Calculations on KTlO [C2/m] with PBEsol yield a directional harmonic mean hole mass ⟨1/m$_h$*⟩⁻¹ of 1.513 mₑ.
Calculations on monoclinic Mn2 Nb4 O13 Rb2 [C2/m, #12] with PBE+U yield a largest single-site spin moment (m$_{max}$) of 4.600 Bohr magnetons.